First-principles data

Within DFT (PBEsol), rhombohedral AlGa3Mg2O8 (space group R-3m, No. 166) is found to have a ρ of 4.791 g/cm^3, an average nearest-neighbor distance of 1.954 Å, a lattice parameter a of 5.888 Å, a lattice constant c of 14.30 Å and an average distance between Mg and its 4 nearest neighbours of 1.967 Å.
Within DFT (PBEsol), Mg3AlSi8 (space group R-3m) is found to have a ρ of 2.419 g/cm^3, an average nearest-neighbor distance of 2.505 Å, a lattice parameter a of 7.387 Å, a lattice constant c of 14.14 Å, an average distance between Mg and its 8 nearest neighbours of 2.831 Å and an average distance between Al and its 8 nearest neighbours of 2.819 Å.
Within DFT (PBE), CoSnO3 (space group R3c) (remark: not the ground state) is found to have a ρ of 6.447 g/cm^3, an average nearest-neighbor distance of 2.041 Å, a lattice parameter a of 5.332 Å, a lattice constant c of 14.16 Å and an average distance between Co and its 6 nearest neighbours of 2.148 Å.
Within r2SCAN meta-GGA, cubic O6Sr2TiZr (space group Fm-3m, No. 225) is found to have a ρ of 5.228 g/cm^3, an average nearest-neighbor distance of 2.143 Å, a lattice parameter a of 8.049 Å and an average distance between Sr and its 12 nearest neighbours of 2.846 Å.
Within DFT (PBEsol), Cu2ZnSnSTe3 (space group P1) is found to have a ρ of 5.882 g/cm^3, an average nearest-neighbor distance of 2.413 Å, a lattice parameter a of 5.902 Å, a unit-cell edge length b of 5.903 Å, a lattice constant c of 7.180 Å and an average distance between Te and its 4 nearest neighbours of 2.637 Å.
Within r2SCAN meta-GGA, tetragonal Br6Cs2PbSn (space group P4/mmm, No. 123) is found to have a ρ of 4.367 g/cm^3, an average nearest-neighbor distance of 3.169 Å, an average distance between Pb and its 6 nearest neighbours of 2.963 Å and an average distance between Sn and its 6 nearest neighbours of 2.920 Å.
Within r2SCAN meta-GGA, trigonal Ge8SiSn3 (space group P31m, No. 157) is found to have a ρ of 5.238 g/cm^3, an average nearest-neighbor distance of 2.509 Å, a lattice parameter a of 7.176 Å, a lattice constant c of 6.861 Å, an average distance between Ge and its 4 nearest neighbours of 2.538 Å and an average distance between Si and its 4 nearest neighbours of 2.506 Å.
Within DFT (PBEsol), Al4PN3 (space group P-43m) is found to have a ρ of 2.976 g/cm^3, an average nearest-neighbor distance of 1.992 Å, a lattice parameter a of 4.656 Å, an average distance between N and its 4 nearest neighbours of 1.962 Å and an average distance between P and its 4 nearest neighbours of 2.201 Å.